ZrSiO4 (P2) by r2SCAN meta-GGA → mean distance from Zr to its 4 nearest neighbours 1.972 Å